Calculated properties

formula & space group & case & functional & remark & result \\
\hline
Nb1 O4 W1 & Cmmm & - & DFT-PBE & - & lattice constant a 7.033 Å; lattice constant b 7.097 Å; lattice constant c 2.795 Å; density 8.112 g/cm³; mean distance to the nearest neighbour 2.007 Å \\
HfSnGe2O8 & I-4 & +1.6% uniaxial strain along [001], other dimensions held & DFT-PBEsol & doubtful & hole mass (harmonic mean over directions) 1.133 m_e \\
alpha-molybdenum diboride & P6/mmm & strained +2.25% in shear between [0001] and [112̄0] & DFT-PBEsol & doubtful: differences from other cells or methods may come from unequal k-meshes, smearings or other settings; without LO-TO splitting & highest zone-center phonon 853 cm⁻¹ \\
Ge1 O4 Si1 & C222₁ & under biaxial strain of +3% in the (001) plane & DFT-HSE06 & - & theoretical smallest direct gap 6.240 eV \\
Cu4 S2 Se1 Te1 & P3m1 & - & DFT-PBEsol & - & volume 19.2 Å³ per atom \\
C4 Si3 Sn1 & P4̄3m & +1% biaxial strain in (111), no Poisson relaxation & DFT-PBEsol & - & theoretical band gap 1.64 eV \\
Ga1 Se8 W4 & F4̄3m & - & DFT-PBE & - & formation energy -0.43 eV per atom \\
Ba1 O6 Sr1 Ti1 Zr1 & Pmmm & - & DFT-PBE & doubtful: it includes the strain energy of another functional's geometry & formation energy -3.17 eV per atom \\